DFT results

| crystal | symmetry | system | method | remark | A_iso(¹³C) [MHz] | anisotropic ¹³C HFC A_aniso (A∥ = A_iso + 2A_aniso) [MHz] | Voronoi atomic spin population ρ [electrons] |
|---|---|---|---|---|---|---|---|
| 4H-SiC | P63mc | Ga on Si's site next to S on C's site, 4H polytype, charge 0, spin 1/2, on the hexagonal site of C and the hexagonal site of Si, about C1 symmetry, nucleus: C with 4 Si at 1.88 to 1.89 Å, 3.56 Å from the atom with the most spin | DD-PBE0 on HSE06 geometries | may not be the lowest state of this charge; the cell is far too small for this state; sensitive to the k-mesh | 33.5 | -0.17 | 0.006 |